First-principles data

tetragonal Pb$_2$Mg$_2$SeTe$_3$ (P$\bar{4}$m2) was studied in LAK, where its formation energy equals -0.71 eV/atom.
rhombohedral Ag$_3$VSSe$_3$ (R3m) was studied in DFT (r2SCAN), where its formation energy equals -0.42 eV/atom.
Within PET-OMat-S (machine-learned potential), Na2HgBr4 (Cmmm) is found to have a formation energy of -1.21 eV/atom.
ZrPd6Bi (P4/mmm) was studied in WC (remark: doubtful: it includes the strain energy of another functional's geometry), where its formation energy equals -0.55 eV/atom.
trigonal HfZr$_2$S$_4$Se$_2$ (P$\bar{3}$m1) was studied in r²SCAN+D3(BJ), where its formation energy equals -1.78 eV/atom.
Within PET-OMat-S (machine-learned potential), Ti5Ir4Al (P4/mmm) is found to have a formation energy of -0.72 eV/atom.
cubic TiRu$_3$ (Pm$\bar{3}$m) was studied in DFT (PBEsol), where its formation energy equals -0.18 eV/atom.
Within DFT (r2SCAN), NaScBi2O6 (R3) is found to have a formation energy of -1.93 eV/atom.
orthorhombic Ca$_2$CdCuO$_4$ (Cmmm) was studied in DFT (r2SCAN), where its formation energy equals -1.97 eV/atom.
Within r²SCAN-L, hexagonal Mo$_2$Co$_3$Ni$_3$ (P$\bar{6}$m2) (remark: doubtful: it includes the strain energy of another functional's geometry) is found to have a formation energy of 0.00 eV/atom.
monoclinic Al$_2$ZnSnN$_4$ (Pm) was studied in PET-OMAD-S (machine-learned potential), where its formation energy equals -0.72 eV/atom.
tetragonal Rb$_3$OsSe$_4$ (I4/mmm) was studied in DFT (PBEsol), where its formation energy equals -0.42 eV/atom.
Within DFT-LDA, PbIn2O4 (Fd-3m) is found to have a formation energy of -1.75 eV/atom.
Within DFT-LDA, monoclinic AgNCO (P2$_1$/m) (remark: doubtful: it includes the strain energy of another functional's geometry) is found to have a formation energy of -0.31 eV/atom. Measurements on it find a formation enthalpy of -23.1 kcal/mol (calorimetry).
monoclinic C$_2$H$_4$N$_4$ (P2$_1$/c) was studied in r²SCAN+D3(BJ), where its formation energy equals -0.07 eV/atom.
FeAg8 (I4/mmm) was studied in DFT (r2SCAN) (remark: doubtful: it includes the strain energy of another functional's geometry), where its formation energy equals 0.16 eV/atom.
Within DFT (r2SCAN), hexagonal Na$_6$CuS$_4$ (P6$_3$mc) is found to have a formation energy of -1.08 eV/atom.
Within hybrid DFT (HSE06), cubic Pt$_7$Al (Fm$\bar{3}$m) is found to have a formation energy of -0.40 eV/atom.
Within hybrid DFT (HSE06), rhombohedral GaAl$_3$P$_3$As (R3m) is found to have a formation energy of -0.65 eV/atom.
cubic YNi$_4$Cd (F$\bar{4}$3m) was studied in hybrid DFT (HSE06) (remark: doubtful: it includes the strain energy of another functional's geometry), where its formation energy equals -0.30 eV/atom.
tetragonal TiPtS$_4$ (I4$_1$md) was studied in PET-MAD-S 1.6 (machine-learned potential), where its formation energy equals -0.77 eV/atom.
triclinic WOBr$_2$I$_2$ (P$\bar{1}$) (P-1 order with 57% unlike pairs) was studied in rev-vdW-DF2, where its formation energy equals -1.04 eV/atom.
tetragonal CaCu$_2$Sn$_2$ (I4/mmm) was studied in r²SCAN-L, where its formation energy equals -0.27 eV/atom.
Li4ZrS4 (I-42m) was studied in OFR2, where its formation energy equals -1.41 eV/atom.